{"formula": "H-covered Ge(110) surface, apart from the reacting sites", "case": "reaction CH3* + H* → CH4(g) (recombinative desorption) at two top atoms that face each other across a trough (Ge-CH3 and Sn-H), surface supercell of 1.36 nm²", "xc": "r²SCAN+rVV10", "remark": "not checked against measurements", "ΔE_rxn (separated products) [eV]": 0.92, "reaction energy, final state = products on the surface before desorption [eV]": 0.80, "product desorption energy [eV]": 0.12}
{"formula": "AlN(101̄0) with one OH on each surface Al atom and one H on each surface N atom", "case": "F atom (bonded to W, and to Al of the surface; accepting an H bond from N) of intact adsorbed WF6, at a coverage of 1.08/nm²", "xc": "r²SCAN ΔSCF on r²SCAN+rVV10 geometries", "remark": "its lab check passed, but had no case like this; the surface is metastable, as it has a lower form; partly dissociated, with a bond stretched by over 18%; at best metastable, as a reacted form is lower; a bond of the surface opens", "E_B(F 1s) (adsorbate-free surface E_vac = 0, calibrated to one experimental line) [eV]": 690.93}
{"formula": "rutile TiO₂", "sg": "P4₂/mnm", "case": "Fe-on-Ti substitution (Fe_Ti), charge -1, spin 5/2, about D2h symmetry, nucleus: Ti with 6 O at 1.92 to 2.00 Å, 2.96 Å from the atom with the most spin, mean of 2 alike", "xc": "DD-PBE0 on HSE06 geometries", "remark": "not checked against measurements; the sign means little, as η is near 1", "⁴⁷Ti quadrupolar coupling constant [MHz]": 18.2}
{"formula": "Al₈SbAs₇", "sg": "F4̄3m", "case": "N interstitial (Nᵢ), chemically ordered alloy", "xc": "DD-RSH-CAM", "remark": "a lower state may be missing; this method missed its lab check", "ε(0/1+) − E_v [eV]": 0.32, "E_c − ε(0/1+) [eV]": 1.47}
{"formula": "a-GaZnO (Ga:Zn = 2:1)", "case": "Ga atom (with a share of the trapped electrons; neighbours O at 1.83, 1.97 and 2.00 Å; nearest metal Ga at 2.46 Å; 2.41 Å from the defect) at interstitial H (charge -1; as a hydroxyl; nearest metals Zn at 2.4 Å, Ga at 2.4 Å, Ga at 2.4 Å, Zn at 2.5 Å and Ga at 2.6 Å)", "xc": "r²SCAN ΔSCF", "remark": "not checked against measurements; a learned potential made the glass; metals trap two of the electrons; includes a lasting rearrangement of the glass; without the cell's charged background, about 0.2 eV higher per unit of positive charge", "Ga 2p core-level shift (CLS) from the mean Ga binding energy in the pristine film [eV]": -0.38}
{"formula": "gaseous trimethylaluminium (AlMe3)", "case": "C atom (bonded to 3 H and Al; one of 3 alike), isolated-molecule calculation", "xc": "all-electron r²SCAN ΔSCF on r²SCAN+rVV10 geometries", "remark": "its lab check passed, but lacked some of these elements", "C 1s CLS relative to C coordinated to 4 H in an isolated CH₄ molecule [eV]": -1.40}
{"formula": "the reaction CH3OH* → CH2OH* + H* on Ir(100)", "xc": "RPBE//rev-vdW-DF2", "energy barrier for the surface reaction from the adsorbed initial state [eV]": 0.72, "transition-state energy relative to the gas-phase reactant [eV]": 0.59}
{"formula": "HfSiO4", "sg": "I41/amd", "case": "vanadium (V, which isn't a vacancy) on Hf's site, charge -1, spin 1, about Cs symmetry, nucleus: O with 1 Si at 1.62 Å, 1 V at 2.01 Å and 1 Hf at 2.20 Å, 2.01 Å from the atom with the most spin", "xc": "PBEsol on HSE06 geometries", "¹⁷O A_iso [MHz]": 6.90, "anisotropic ¹⁷O hyperfine coupling constant b (A∥ = a + 2b) [MHz]": -1.04, "eQV_zz/h at the ¹⁷O nucleus [MHz]": 2.93, "Voronoi atomic spin population ρ [electrons]": 0.034}
{"formula": "non-crystalline InGaZnO₄ formed by cooling at 270 kelvin per picosecond", "case": "O atom (bonded to 1 In, 2 Ga and 1 Zn; 2.61 Å from the defect) at an O vacancy with one H 2.3 Å away (charge -1; as H on metal; the missing O was bonded to 2 In and 2 Zn; the metals nearest to the vacant site are Zn at 1.6 Å, In at 1.8 Å, Zn at 1.9 Å, In at 2.3 Å and Ga at 3.4 Å)", "xc": "DFT (r2SCAN)", "remark": "not checked against measurements; a learned potential made the glass; it may ionize in a larger cell; metals trap two of the electrons, and in HSE06 such forms are almost never as stable as charge +1; without the cell's charged background, about 0.2 eV higher per unit of positive charge; with the core hole its sign may differ", "O 1s binding energy shift without final-state effects, relative to the O average in the defect-free film [eV]": 0.13, "O 1s BE shift (initial state only, same atom, defective minus pristine) [eV]": 0.04}
{"formula": "fluorinated (111) surface of cubic bixbyite Y₂O₃ with 3.1 bridging F atoms per nm²", "case": "surface Y atom (bonded to 5 O, and to O of the adsorbate; 1.4 Å below the adsorbate-free surface's top heavy atom; one of 3 alike) beside reacted HCOOH (split into CHO2 (on Y) and H (on O)), at a coverage of 0.52/nm²", "xc": "HSE06 ΔSCF on r²SCAN+rVV10 geometries", "remark": "its lab check passed, but had no case like this; its calibration, in a metal, may not carry over; other products may be lower; less sure for a transition metal in a compound", "E_B(Y 3d5/2) (adsorbate-free surface E_vac = 0, calibrated to one experimental line) [eV]": 161.64}
{"formula": "monoclinic ZrO₂", "case": "native O interstitial (Oᵢ), M_tot = 0 μ_B at q = +2, M_tot = 1 μ_B at q = +1", "xc": "DFT (r2SCAN)", "remark": "one charge is never the lowest (negative U); such energies were too low in their lab check", "E_em for electron capture at q = +2 (vertical, if radiative) [eV]": 0.68}
{"formula": "gaseous Pt(MeCp)Me2(NH2)", "case": "name: amidodimethyl(methylcyclopentadienyl)platinum", "xc": "ωB97M-V without VV10//ωB97X-D3(BJ)", "dipole moment μ [D]": 1.71}
{"formula": "aqueous [Ag(C3H2O4)(OH)]²⁻", "case": "linear, singlet, ligand bound by 1 carboxyl O; ligand, in any protonation state: malonate", "xc": "B3LYP-D4/C-PCM with no outer waters", "highest harmonic frequency [cm-1]": 3799}
{"formula": "rock salt Al0.67Sc0.33N with P on 2.08% of the anion sites", "case": "stress-free, Al₃₂Sc₁₆PN₄₇ SQS supercell, one configuration", "xc": "r²SCAN+rVV10", "average QTAIM atomic charge of Al [e]": 2.52, "average QTAIM atomic charge of Sc [e]": 1.89, "average QTAIM atomic charge of N [e]": -2.31, "average QTAIM atomic charge of P [e]": -2.24}
{"formula": "an extra O atom in amorphous Ta4N5", "case": "mean over cells, most stable site half filled in equilibrium with ideal triplet O2 gas", "xc": "PBEsol on rescaled r²SCAN geometries", "remark": "not checked against measurements; a most stable site has a host atom moved to another place, and a lower one may have been missed; a learned potential made the glass", "lg(p_gas/bar) at 25 °C": -137.9, "lg(p_gas/bar) at 100 °C": -108.3, "lg(p_gas/bar) at 400 °C": -56.0}
{"formula": "gaseous Mo(MeCp)(CO)", "case": "name: carbonyl(methylcyclopentadienyl)molybdenum", "xc": "binary-encounter-Bethe (BEB) theory on G0W0 levels//ωB97X-D3(BJ)", "remark": "not checked against measurements; a ground state's spin is unsure", "total ionisation cross section σ_ion for 50 eV electrons [Å²]": 25.2, "total ionisation cross section σ_ion for 70 eV electrons [Å²]": 26.2, "total ionisation cross section σ_ion for 100 eV electrons [Å²]": 25.3, "total ionisation cross section σ_ion for 200 eV electrons [Å²]": 19.9, "total ionisation cross section σ_ion for 500 eV electrons [Å²]": 11.6, "total ionisation cross section σ_ion for 1000 eV electrons [Å²]": 7.04}